First-principles data

According to DFT-r2SCAN, Zr8Cu3Zn (space group P4/mmm) has a mean Bader basin volume V_Bader of Zr of 18.7 Å^3, a mean Bader basin volume V_Bader of Cu of 19.9 Å^3 and a mean Bader basin volume V_Bader of Zn of 21.1 Å^3.